First-principles data

4H hexagonal silver, (11-20) surface, 8.6 Å thick film by r2SCAN+D3(BJ) (remark: doubtful) => density of states within about 0.2 eV of the Fermi level 0.133 states/eV per atom
WCoNi2 in I4/mmm, (100) surface, 5.2 Å film by PBEsol => density of states within about 0.2 eV of the Fermi level 1.192 states/eV per atom, spin polarisation near the Fermi level -29.47 %, largest spin moment on one atom 1.142 μB
SrMg2In6 in Immm by TM => density of states within about 0.2 eV of the Fermi level 0.350 states/eV per atom
Al5Ag2Ni in R3m, (11-20) surface, 7.1 Å thick film by HSE06 (remark: doubtful: the cells may differ in a second way, such as a distortion that only some of them made, so their differences needn't come from the stated change) => density of states within about 0.2 eV of the Fermi level 0.401 states/eV per atom